crystal, system, functional, remark, result
amorphous InGaZnO4 with a low mass density of 5.24 g cm⁻³, metal with the most spin at an O vacancy (charge +1), HSE06 on r²SCAN geometries, not checked against measurements; a learned potential made the glass; this method's Ga and In couplings were 30 to 70% too small in two measured radicals; the isotropic part lacks core polarization; such forms are almost never the stable ones; some sites aren't minima in HSE06, isotropic ⁶⁹Ga hyperfine coupling (mean over 21 sites where that is Ga) 1937 MHz; isotropic ⁶⁹Ga hyperfine coupling (lowest of 21 sites where that is Ga) 850 MHz; isotropic ⁶⁹Ga hyperfine coupling (highest of 21 sites where that is Ga) 3506 MHz; scatter (1σ) of the isotropic ⁶⁹Ga hyperfine coupling (over 21 sites where that is Ga) 726 MHz
amorphous SiO2 with 4.1 F per nm², "reaction Si* + F* + H(Me2amd)(g) → Si(Me2amd)* + HF(g) (Me2amd = N,N'-dimethylacetamidinate) at a top Si atom (originally bonded to 3 O and 1 F), 1.45 nm² cell", ωB97M-V//r²SCAN+rVV10, not checked against measurements; a state may be metastable; one patch of a glass that a learned potential made, reaction energy of the ligand's uptake 0.43 eV